First-principles data

CaZn₂O₃ (Cmc2₁) by HSE06 hybrid DFT -> formation energy -1.99 eV atom⁻¹
NaAl(SO₄)₂ (P4̄) by r2SCAN meta-GGA -> static dielectric constant κ 4.7
La3AlCl3 (Pm-3m) by r2SCAN+rVV10 -> computed energy gap 0.00 eV
ZrCuGeAs (P4/nmm) by r2SCAN meta-GGA -> D_calc 7.54 g/cm^3, energy relative to competing phases 2 meV/atom, atomization energy per atom 4.75 eV atom⁻¹, DOS at EF 0.14 per eV per atom